{"formula": "WC", "sg": "P6̄m2", "case": "WC prototype, under negative hydrostatic pressure", "xc": "r²SCAN", "remark": "past the first instability in r2SCAN", "σ_hyd (tensile, mean linear strain 12%) [GPa]": 65.0, "σ_hyd (tensile, mean linear strain 14%) [GPa]": 66.6, "σ_hyd (tensile, mean linear strain 16%) [GPa]": 66.8, "σ_hyd (tensile, mean linear strain 18%) [GPa]": 66.1, "σ_hyd (tensile, mean linear strain 20%) [GPa]": 64.6}